{"formula": "amorphous InGaZnO4 with 6.9 OH per nm²", "case": "Ga atom (in C2H6Ga; bonded to 2 C, and to 2 O of the surface) of reacted GaMe3 (split into C2H6Ga (on O) and CH3 (on Ga)), coverage 0.86 per nm²", "xc": "HSE06 ΔSCF on r2SCAN+rVV10 geometries", "remark": "not checked against measurements; one small patch, and a learned potential made the glass; the surface is metastable, as it has a lower form; other products may be lower", "ΔE_B(Ga 2p3/2) with Ga bonded to 3 C in gas-phase GaMe3 as zero [eV]": -1.34}
{"formula": "GaN(0001) with OH (θ = 3/4) and H₂O (θ = 1/4) coadsorbed on separate top-layer Ga atoms", "case": "surface Ga atom (bonded to O and 3 N; 1.8 Å below the surface's top heavy atom; one of 12 alike)", "xc": "PBEsol ΔSCF on r2SCAN+rVV10 geometries", "remark": "its lab check passed, but had no case like this; the slab has an unscreened polarization field; the surface is metastable, as it has a lower form; the slab's own field lowers the top's lines by roughly 0.2 eV against the substrate's", "gallium 2p3/2 core-electron binding energy shift (ΔCEBE) from the same level in the substrate [eV]": -0.05}
{"formula": "low-cristobalite SiO₂ (101) facet carrying trimethylsilyloxy groups at 2.4/nm² and OH at 2.4/nm²", "case": "Ga atom (bonded to 3 C, and to O of the surface) of intact adsorbed GaMe3, coverage 0.61 per nm²", "xc": "PBEsol ΔSCF on r2SCAN+rVV10 geometries", "remark": "not checked against measurements; one of several forms of this termination", "ΔE_B(Ga 2p3/2) with Ga bonded to 3 C in gas-phase GaMe3 as zero [eV]": -1.93}